formula & system & method & remark & Fermi contact term for ¹¹⁵In [MHz] & principal ¹¹⁵In hyperfine coupling constant of least magnitude [MHz] & ¹¹⁵In A-tensor principal value (middle by absolute value) [MHz] & largest-magnitude principal value of the ¹¹⁵In hyperfine tensor [MHz] \\
\hline
amorphous InGaZnO4 & In atom (neighbours O at 2.05, 2.06, 2.15 and 2.26 Å; H at 1.87 Å; nearest metal Ga at 3.10 Å; 1.87 Å from the defect) at an O vacancy holding two H (charge +1; as two H on metals; the missing O was bonded to 2 In, 1 Ga and 1 Zn; nearest metals In at 2.1 Å, Zn at 2.2 Å, Ga at 2.3 Å, In at 2.7 Å and Zn at 3.1 Å) & LAK on r²SCAN geometries & a learned potential made the glass; the structure isn't a minimum in HSE06; the isotropic part lacks core polarization; this form is never the stable one in HSE06 & 76.6 & 70.4 & 70.6 & 88.7 \\